DFT-PBEsol predicts that O at the N position (O_N) (site 1 of 3) in Nb4Ta2CN5 (P-6m2) (1 in 20) has an energy of substitution of -1.5 eV.

DFT-PBEsol gives Lu at the Nb position (Lu_Nb) in L12 Ru3Nb (1 in 8) (remark: doubtful) an energy of substitution of 1.0 eV.

r2SCAN+SOC predicts that Hg at the Ga position (Hg_Ga) in GaCoY (P31m) (1 in 9) (remark: doubtful: it includes the strain energy of another functional's geometry) has an energy of substitution of 0.6 eV.

DFT-r2SCAN gives Se at the P position (Se_P) in Th3P4 (I-43d) (1 in 16) an energy of substitution of -0.6 eV.

DFT (LDA) predicts that Ta substituting for W in NbW3CN3 (P-6m2) (1 in 9) (remark: doubtful: it includes the strain energy of another functional's geometry) has an energy of substitution of -1.7 eV.

DFT-PBEsol gives Ta at the Mn position (Ta_Mn) in L12 Pt3Mn (1 in 8) (remark: doubtful) an energy of substitution of -2.0 eV.

DFT-r2SCAN gives Br at the S position (Br_S) (site 1 of 3) in Ag3AsS4 (Pmn21) (1 in 16) an energy of substitution of -0.1 eV.

DFT-HSE06 predicts that As at the Te position (As_Te) (next to 6 Sn) in Sn4Ge2S3Te3 (Pm) (1 in 6) (remark: doubtful: it includes the strain energy of another functional's geometry) has an energy of substitution of 0.6 eV.

DFT-PBEsol gives Ga at the Sn position (Ga_Sn) (site 1 of 2) in Sn2InAg5Au4 (P3m1) (1 in 8) an energy of substitution of -0.4 eV.

DFT-r2SCAN predicts that Sn at the Pb position (Sn_Pb) in CrPbCs2Cl6 (I4/m) (1 in 4) (remark: doubtful: it includes the strain energy of another functional's geometry) has an energy of substitution of 0.7 eV.

PET-OMat-S (machine-learned potential) gives Br at the Se position (Br_Se) (next to 3 Ta) in TaZrSe4 (P-3m1) (1 in 16) (remark: doubtful: it includes the strain energy of another functional's geometry) an energy of substitution of -0.6 eV.

DFT-PBEsol gives Cd at the Al position (Cd_Al) (site 2 of 2) in Al3NiTi12 (P4/mmm) (1 in 6) an energy of substitution of 1.1 eV.

r2SCAN+D3(BJ)-ATM predicts that Pd at the Nb position (Pd_Nb) in δ′-NbN (1 in 18) has an energy of substitution of 4.1 eV.

OFR2 gives In at the Zr position (In_Zr) in WC-type ZrTe (1 in 18) (remark: doubtful: it includes the strain energy of another functional's geometry) an energy of substitution of 2.9 eV.

optB88-vdW gives As at the Si position (As_Si) (5-fold site) in CuSrSi3 (I4mm) (1 in 27) (remark: doubtful: it includes the strain energy of another functional's geometry) an energy of substitution of -0.1 eV.

r2SCAN+D3(BJ) gives Al substituting for Zn in V2Ir3Zn (P4/mmm) (1 in 4) an energy of substitution of -1.3 eV.